DFT results

[PW91] sodium nickel fluoride Na2NiF6 in No. 225: calculated smallest direct gap = 1.420 eV
[rev-vdW-DF2] tin sulfide SnS in No. 44, +2.4% (010) biaxial strain (remark: doubtful): lattice constant b = 5.911 Å, mean distance to the nearest neighbour = 2.696 Å, shortest distance from S to its first shell of neighbours = 2.696 Å, longest distance from S to its first shell of neighbours = 3.236 Å, strain normal to the (010) plane = 1.721 %